| Formula | Symmetry | Functional | Remark | Bulk modulus K [GPa] |
|---|---|---|---|---|
| ordered In₀.₆Al₀.₄N | I-4m2 | r2SCAN meta-GGA | - | 165 |
| Hg₂P₄SiSn | I-4 | DFT (PBEsol) | - | 74 |
| S₄WZn | P2/c | rVV10 | - | 38 |
| Au₅Co | Cmmm | EAM (force field) | not the ground state; doubtful: it relaxed to a cell whose proportions differ from the given one's by over 8% | 176 |
| Ag2Hg2P2Se3S5 | P1 | PET-OMAD-S+D3(BJ) (machine-learned potential) | - | 45 |
| CuIrMgZr | F-43m | HISS | - | 148 |
| AlLiSe₂ | P-4m2 | PET-MAD-S 1.6 (machine-learned potential) | - | 42 |
| GaPt₂Ti₃ | P4/mmm | HSE06 hybrid DFT | - | 180 |
| Al₄CdN₄Te | R3m | PET-OMAD-S (machine-learned potential) | - | 86 |
| C₄Ge₃Ti | P3m1 | GFN1-xTB (tight binding) | - | 158 |
| PtS₃Se₃Sn₂ | P3m1 | PET-OMat-S+D3(BJ) (machine-learned potential) | - | 45 |
| MgPtSn | F-43m | PET-OMAD-S (machine-learned potential) | - | 95 |
| ordered MgSe₀.₅Te₀.₅ | P4/mmm | DFT-LDA | - | 61 |
| In2Sb2SeSTe4 | P2/m | rVV10 | - | 36 |
| GaO₂Pd | P6₃/mmc | DFT (PBEsol) | - | 187 |
| KInCl3 | R3 | MACE-MPA-0 (machine-learned potential) | - | 16 |